{"formula": "SnSiO₄", "sg": "I-4, #82", "case": "uniaxial strain ∥ [001]: -2.4%", "xc": "PBEsol", "remark": "without LO-TO splitting", "highest zone-center phonon [cm⁻¹]": 940}
{"formula": "CrB-type NiB", "case": "pressure: 9 GPa", "xc": "revPBE", "density of states within about 0.2 eV of the Fermi level [states/eV per atom]": 0.275, "mean Fermi velocity [10⁵ m/s]": 4.869}